Simulation summary

RPBE on rescaled r2SCAN geometries run on Ta2N in P-31m, He migration by the interstitial mechanism (remark: not checked against measurements; reaching this path from the most stable site may cost more) finished: Em (3D diffusion, without ZPE) = 0.57 eV, 3D diffusion barrier with r2SCAN zero-point correction = 0.56 eV
r2SCAN+rVV10 on rescaled r2SCAN geometries run on C1 Hf1 in Fm3̄m, interstitial B (Bᵢ) diffusion (remark: not checked against measurements) finished: Em (3D diffusion, without ZPE) = 0.66 eV, 3D diffusion barrier with r2SCAN zero-point correction = 0.66 eV
RPBE on rescaled r2SCAN geometries run on TiC in Fm-3m, O migration by the interstitial mechanism, at rest O takes a site of C and pushes that atom out (remark: not checked against measurements; a lower path may have been missed) finished: Em (3D diffusion, without ZPE) = 4.16 eV, 3D diffusion barrier with r2SCAN zero-point correction = 4.15 eV